[MEAM (force field)] L10 PdNi (remark: doubtful: the cell and its end members may not have kept one structure): alloy formation energy referenced to the Fm3̄m phases of nickel and palladium = 13.28 meV per atom